At the LDA (CP2K, on a learned potential's structure) level, the Mo Σ9(114) GB doped interstitially with S at site 1 (cell enlarged by a factor of 2) shows a specific resistance of 0.9728 fΩ m². According to LDA (SIESTA, on a learned potential's structure, single-ζ), a Σ17(410) grain boundary in Cu with substitutional S at both the loose site and the tight site has a specific resistance of 0.9131 fΩ m². According to r2SCAN (our DFT code, on a learned potential's structure), a (21-30) grain boundary in Ru, second form has a specific resistance of 1.038 fΩ m².